{"formula": "α-cristobalite SiO2(101) with a single-silanol density of 4.9 nm⁻²", "case": "band of the symmetric C-H stretch of CH3 bonded to N (6 modes per cell) at the reacting site after the step O-H* + HfCp(NMe2)3 → O-Hf(NMe2)3* + CpH, 1.6 nm² cell", "xc": "r2SCAN+rVV10", "remark": "the product may have lower forms", "mean length of the stretching bonds [Å]": 1.101, "Cartesian force constant between the bond's two atoms (along the bond) [eV/Å²]": 27.4}